DFT results

r²SCANh predicts that Cu16Zn8RuSi7Te16S16 (P2) has a net magnetization of 0.0 μB per atom. r2SCAN gives Sm2BiSb (R-3m) (remark: 4f moments left out) a net magnetization of 0.0 μB per atom. HSE06 predicts that BaCu8In7O15F (Cm) has a net magnetization of 0.0 μB per atom. r²SCAN+D4 predicts that V3Se3I (P3m1) (remark: the magnetic order is undecided) has a net magnetization of 0.0 μB per atom.